Simulation summary

1. ordered Hf0.5Zr0.5O2 (space group Pc), Ti–Al complex (Ti_Hf–Al_Zr), polar orthorhombic phase, Hf and Zr in alternate (001) planes, charge -2, spin 1/2, about C1 symmetry, nucleus: Zr with 7 O at 2.05 to 2.23 Å, 3.4 Å from the atom with the most spin: DFT-HSE06 (remark: hardly checked against measurements for such a metal; the isotropic part is numerically unsure by about 3 MHz; the isotropic part lacks core polarization) ⁹¹Zr principal hyperfine coupling constant of smallest magnitude -5.71 MHz, ⁹¹Zr principal hyperfine coupling constant of intermediate magnitude -6.46 MHz, largest-magnitude principal value of the ⁹¹Zr hyperfine tensor -6.68 MHz
2. 2H-WS2 (space group P6_3/mmc), Ta–N complex (Ta_W–N_S), 2H polytype, at the measured lattice, charge -1, Cs symmetry, local vibrational mode: the 3rd highest of 4: DFT-PBEsol vibrational frequency in the harmonic approximation 570 cm^-1
3. bare rutile TiO2(110), reaction Ti* + 2 In(CH3)3(g) → [2 In in Ti's place, with 2 CH3 adsorbed]* + Ti(CH3)4(g) at a top Ti atom (originally bonded to 5 O), 1.15 nm² cell: rev-vdW-DF2//r²SCAN+rVV10 (remark: not checked against measurements; a state may be metastable; sensitive to the slab's thickness; the new atom lies far from the old one's site) conversion reaction energy 1.85 eV
4. α-cristobalite SiO2(101) with 4.9 single Si-OH groups per nm², reaction O-Ru(C5H5)* + O3 → O-Ru(C5H5O3)* (oxidant's insertion; following O-H* + RuCp2 → O-Ru(C5H5)* + CpH; the grafted Ru is bonded to one O and one OH of the surface), A = 1.63 nm² per surface cell: transition-state theory on rev-vdW-DF2//r²SCAN+rVV10 (remark: not checked against measurements; a barrierless path may exist; a spin crossing wasn't calculated; its electronic state is in doubt; one determinant describes ozone poorly; the surface has already gained unpaired spins) log10[k(100 °C)/s⁻¹], starting from the adsorbed state 1.9, log10[k(200 °C)/s⁻¹], starting from the adsorbed state 4.3, log10[k(300 °C)/s⁻¹], starting from the adsorbed state 5.9, log10[k(400 °C)/s⁻¹], starting from the adsorbed state 7.0
5. theta-Al2O3 (space group C2/m), Mg–Ga complex (Mg_Al–Ga_Al), charge 0, spin 1/2, on the Al site with 4 O at a mean 1.77 Å and the Al site with 6 O at a mean 1.93 Å, about C1 symmetry, nucleus: Al with 4 O at 1.73 to 1.82 Å, 1.82 Å from the atom with the most spin: r²SCAN on HSE06 geometries (remark: HSE06, which gave the structure, may spread the hole too far) ²⁷Al C_Q 8.51 MHz, atomic spin population (Voronoi partitioning) -0.004 electrons
6. [Sb(C2H4NO2)2(OH)(H2O)] in water, distorted pentagonal pyramidal, singlet, ligand bound by 2 amine N and 2 carboxyl O; ligand, in any protonation state: glycinate: ωB97M-V/SMD//B3LYP-D4 with no outer waters intrinsic atomic orbital (IAO) charge of the Sb atom 1.55 e, mean intrinsic atomic orbital charge per glycinate ligand -0.54 e, net charge of the inner-sphere water molecule in the intrinsic atomic orbital basis 0.07 e, sum of IAO atomic charges over the OH ligand -0.53 e, intrinsic atomic orbital (IAO) charge of the most positive hydrogen 0.418 e
7. CoSi2 (space group Fm-3m), interstitial O atom, P_H2O = P_H2 = 1 bar, solid solution only, compounds not considered: PBEsol on rescaled r²SCAN geometries (remark: not checked against measurements) log10 of the oxygen solubility (atoms per host atom) at 100 °C -20.6, log10 of the oxygen solubility (atoms per host atom) at 400 °C -11.7, log10 of the oxygen solubility (atoms per host atom) at 800 °C -7.5
8. Pt (space group Fm-3m), interstitial F atom at a coherent twin interface on the (111) plane: DFT-r2SCAN net atomic charge of F from Bader analysis, lowest-energy site in the fault -0.65 e, d_min(F–X) at the minimum-energy site in the fault, X = any neighbouring atom 2.128 angstrom, Bader charge of F far from the fault -0.63 e, nearest-neighbor distance of F far from the fault 2.095 angstrom, ΔV_rel at a site remote from the fault plane 16.2 Å3
9. ligand redistribution Hf(CH3)F3(g) + Al(CH3)3(g) → Hf(CH3)2F2(g) + Al(CH3)2F(g): CCSD(T)//ωB97X-D3(BJ) (remark: not checked against measurements) heat of reaction ΔH at 298 K 21.9 kJ/mol
10. reaction TiCpCl3* → TiCpCl2* + Cl* on Al-terminated Al3Ti(110) precovered with 7.1 CH3 per nm², in-plane cell area 1.4 nm²: harmonic transition-state theory on optB88-vdW//rev-vdW-DF2 (remark: the same calculation in rev-vdW-DF2 missed its lab check on clean surfaces' barriers; an adsorbed state may be short-lived; the layer has a lower arrangement that the search missed; the saddle has no imaginary mode on a rigid slab; the program warned about an electronic state; the search may have missed a lower arrangement of the layer; the layer is metastable; may be too fast, as any rise to the separated fragments isn't counted) log10(k_1/s⁻¹), forward step, T = 200 °C 2.4, log10(k_1/s⁻¹), forward step, T = 300 °C 4.2, log10(k_1/s⁻¹), forward step, T = 400 °C 5.5
11. amorphous In2O3, O atom (bonded to 4 In; 2.26 Å from the defect) at interstitial H (charge -1; as a hydroxyl; nearest metals In at 2.6 Å, In at 2.7 Å, In at 2.7 Å, In at 2.9 Å and In at 2.9 Å): HSE06 on r²SCAN geometries (remark: such values missed their lab check; a learned potential made the glass; metals trap two of the electrons, and in HSE06 such forms are almost never as stable as charge +1; includes a lasting rearrangement of the glass; the sign means little, as η is near 1) ¹⁷O quadrupole coupling constant (C_Q) -1.97 MHz
12. fluorinated monoclinic HfO2(-111), with 18.3 F per nm², surface Hf atom (bonded to 3 O and 4 F, and to F of the adsorbate; 2.2 Å below the adsorbate-free surface's top heavy atom) beside intact adsorbed WF6, coverage 0.76 per nm²: r²SCAN ΔSCF on r²SCAN+rVV10 geometries (remark: its lab check passed, but had no case like this; the surface is metastable, as it has a lower form; its calibration, in a metal, may not carry over; a bond of the surface opens; less sure for a transition metal in a compound) Hf 4f7/2 binding energy (referenced to the vacuum level of the adsorbate-free surface, calibrated to one measured line) 24.90 eV
13. gas-phase ligand transfer Pt(CH3)2(1,5-cod) + SiH(CH3)3 → PtH(CH3)(1,5-cod) + Si(CH3)4, cod: 1,5-cyclooctadiene: PW6B95-D3(BJ)//ωB97X-D3(BJ) (remark: not checked against measurements; part of the path wasn't followed, so the barrier may be higher) singlet TS enthalpy at 298 K with respect to the isolated reactants (step 1 of 2) 66.5 kJ/mol
14. NbSi2 (space group P6_222), vacancy-mediated Pd diffusion, Nb-site substitutional–vacancy pair, vacancy also on the Nb site: DFT-r2SCAN palladium Bader net charge in the minimum-energy state -0.58 e, magnetic moment of Pd in the lowest-energy state 0 μ_B, relaxation volume in the lowest-energy state -6.5 Å3, minimum Pd-Si distance in the ground state 2.58 angstrom, minimum Pd-Nb distance in the ground state 3.21 angstrom
15. TaSi2(10-12) surface reaction Si2H6* → SiH3SiH2* + H* (Si-terminated slab, 11.8 at./nm² of preadsorbed Si), in-plane cell area 1.53 nm²: r²SCAN+rVV10//rev-vdW-DF2 (remark: not checked against measurements) energy of reaction with all species adsorbed separately -1.46 eV
16. Ru (space group P6_3/mmc), zinc atoms randomly occupying ruthenium lattice sites, concentration of 6.2 per 100 host sites, no thermal vibrations, isotropic average: r²SCAN + Kubo-Greenwood on PBEsol geometries ρ_0 36.2 uOhm cm, specific residual resistivity of the defects ρ_0/c 5.8 μΩ cm per % of sites